1. amorphous SiO2 surface bearing 4.1 OH groups per nm², reaction O-H* + SiMe3(NEt2) → O-SiMe3* + HNEt2 (SiMe3(NEt2) = (diethylamino)trimethylsilane), A = 1.45 nm², P = 10 Pa: transition-state theory on optB88-vdW//r2SCAN+rVV10 (remark: not checked against measurements; one patch of a glass that a learned potential made; the reference surface relaxed to a lower form; the slab has a lower form) Arrhenius activation energy of desorption of the gaseous product (250 °C) 0.67 eV, log10 of the rate constant of desorption of the gaseous product in s⁻¹ (250 °C) 10.2
2. O_i in a melt-quenched a-InGaZnO4 model, dT/dt = -270 K/ps during the quench, at a site where it rests at charge 0 as a peroxide ion, with O bonded to In at 2.16 Å, In at 2.19 Å, Zn at 2.37 Å, and O bonded to Zn at 1.96 Å, Zn at 2.06 Å: HSE06 (relaxed in HSE06) (remark: a learned potential made the glass; not checked against measurements, and a related check on crystals missed; one site in one model; a lower form of another sort isn't counted) transition level below conduction band (0/-1) 0.47 eV, transition level below conduction band (-1/-2) 1.40 eV, transition level above valence band (0/-1) 2.08 eV, transition level above valence band (-1/-2) 1.14 eV